Calculations on the (10-10) facet of trigonal Cr2Al [P-3m1] (thickness t = 14.1 Å) with r²SCAN (remark: doubtful) yield a shortest interatomic distance of 2.141 angstrom.

With HSE, we obtain for a neutral Ru-on-Ta antisite defect in tetragonal TaRu5Al4 [P4/mmm] (simulation box of 40 atoms) a mean density of states in a window of roughly ±0.4 eV centred on E_F of 0.463 states/eV per atom.

Calculations on monoclinic Y5TaNbO12 [C2] with PBEsol+DMFT yield a computed energy band gap of 0.0 eV.

Calculations on a neutral Se vacancy (site 1 of 2) in Pb2SeTe [C2/m] (36-atom cell, from the pure elements) with GGA-PBEsol yield a defect formation energy of 2.2 eV.

Calculations on substitutional Ga on the In site (8-fold site) in monoclinic Ca3Zn8In3 [C2/m] (1 of 6 replaced) with optB86b-vdW yield a mean density of states in a window of roughly ±0.4 eV centred on E_F of 0.390 states/eV per atom.

With OFR2, we obtain for rhombohedral CaS2O6 [R3] an electron effective mass m* of 0.94 m_0.

Calculations on the (10-10) surface of Sc3Au2CuZn3 [P-62m] (18.2 Å film) with r²SCAN yield a surface energy per unit area of 1.6 J m-2.

With rev-vdW-DF2, we obtain for the neutral Te vacancy (site 2 of 3) in trigonal ordered Ga0.5Al0.5Te0.375Se0.625 [P3m1] (48-atom cell, μ_i = μ_i(pure element)) (remark: doubtful: it includes the strain energy of another functional's geometry) a defect formation energy of 1.4 eV.

With r²SCAN, we obtain for the (001) facet of cristobalite-type germanium oxide [P41212] (thickness t = 7.2 Å) a surface energy per unit area of 1.7 J m-2.

With GGA-PBEsol, we obtain for the (010) facet of monoclinic Y4N2S2Se [C2/m] (thickness t = 7.6 Å) an electron affinity of 2.8 eV.

With r2SCAN+SOC, we obtain for the (100) surface of Hf3Zr2Ti2N7 [C2/m] (9.8 Å film) an E_vac − E_F of 2.7 eV.

With MS-B86bl, we obtain for the (010) facet of monoclinic Pd5Te [C2/m] (thickness t = 7.9 Å) a mean density of states in a window of roughly ±0.2 eV centred on E_F of 0.694 states/eV per atom.

Calculations on tetragonal ordered Ba0.5Ca0.5Te2 [P4/nbm] with GGA-PBEsol yield an incompressibility of 37 GPa.

With MS-PBEl, we obtain for the (11-20) facet of rhombohedral ordered YTe0.5S0.5 [R3m] (thickness t = 7.9 Å) an E_vac − E_F of 3.1 eV.

With optPBE-vdW, we obtain for triclinic HfTaSe2Te2 [P-1] a mean density of states in a window of roughly ±0.4 eV centred on E_F of 0.483 states/eV per atom.

With r²SCAN, we obtain for the neutral Rh vacancy in orthorhombic Mo2RhNi [Pmmm] (simulation box of 32 atoms) a mean density of states in a window of roughly ±0.4 eV centred on E_F of 0.807 states/eV per atom.